Simulation summary

Crystal  Symmetry  Method  Result
SrPdAuGa2  I-4m2  r2SCAN meta-GGA  volume-normalized absorption cross section of a small nanosphere in water (400–700 nm) 35 μm²/μm³; volume-normalized absorption cross section of a small nanosphere in water (700–1350 nm) 4.2 μm²/μm³
Ni7Pt4  P-1  r2SCAN meta-GGA  DOS at E_F 0.93 per eV per atom
Bi2S2Se  Immm  r2SCAN+rVV10  sulfur 3p band centre (filled states only, valence band top at zero) -2.50 eV
AgGeNiSr  P4/nmm  r2SCAN meta-GGA  ε_2^inter(3 eV) 5.4; ε_2^inter(5 eV) 4.7